Calculated properties

TiSnNbSe6 [Cm] / PBE+D3(BJ) / average Nb-site bond length (6 nearest neighbors): 2.598 Å
NbZrTiN3 [P3m1] / DFT-PBEsol (remark: doubtful) / average Nb-site bond length (6 nearest neighbors): 2.194 Å
Hf2TiNbO8 [P2] / DFT-PBEsol / average Nb-site bond length (6 nearest neighbors): 2.003 Å